Calculated properties

1. TiPd2Ag4 in No. 12, uniaxially strained by +0.5% along [010]: PBEsol N(E) within ~0.2 eV of EF 0.485 states/eV per atom, elastic strain energy 0.053 meV/atom, σ (uniaxial, tension positive) 0.241 GPa
2. ReWS3Se in No. 156: optB86b-vdW N(E) within ~0.4 eV of EF 0.489 states/eV per atom, degree of spin polarisation around EF 10.10 %, largest on-site spin moment 0.325 μ_B
3. SrMg5Pb2O in No. 8: r2SCAN formation energy -0.67 eV/atom
4. Al3B2P3As2 in No. 160: PET-MAD-S 1.6 (machine-learned potential) elastic constant C44 55.44 GPa, νH 0.226, HV (empirical estimate) 9.589 GPa, speed of sound (longitudinal, polycrystalline) 7.454 km/s, speed of sound (shear waves, polycrystal) 4.435 km/s, elastic-constant Debye temperature TD 560.3 K
5. LaGa2 in No. 191, uniaxially strained by +2% along [1-100]: PET-OMat-S (machine-learned potential) elastic strain energy 3.461 meV/atom, σ (uniaxial, tension positive) 2.298 GPa
6. CdZn2STe2 in No. 21, under biaxial strain of +2% in the (001) plane: MACE-MPA-0 (machine-learned potential) cell volume per atom 25.8 Å3/atom
7. In9SnBi2 in No. 123, +1% biaxial (001) strain at constant perpendicular cell length: r2SCAN-L computed energy gap 0.00 eV
8. Ba4NiBiO8 in No. 65, uniaxially strained by +4.5% along [001]: AM05 N(E) within ~0.4 eV of EF 0.420 states/eV per atom
9. Cs2GaH4F in P4/mmm: r2SCAN cell volume per atom 20.4 Å3/atom
10. K4WO5 in I4: HSE06 cell volume per atom 18.1 Å3/atom
11. tetragonal CHN in No. 107, at p = 0.5 GPa: r2SCAN+D3(BJ) cell volume per atom 12.1 Å3/atom
12. Li4SnSiS6 in No. 1, uniaxially strained by +3% along [100]: HSE06 largest S–ligand distance in the first coordination shell 2.606 Å, strain averaged over the two transverse directions -0.856 %
13. La2IrO5 in No. 87: vdW-DF2 N(E) within ~0.4 eV of EF 0.613 states/eV per atom
14. Ge2H7NS in No. 9: B1WC computed energy gap 3.93 eV
15. BaPbAu2As2 in P-3m1, +1.6% biaxial strain in the (11-20) plane, other dimensions held: MVS N(E) within ~0.2 eV of EF 0.129 states/eV per atom
16. C6H12N2S4 in P-1, at 1 GPa: r2SCAN+D3(BJ) (remark: doubtful) hole effective mass mh* harmonically averaged over directions 1.937 m_0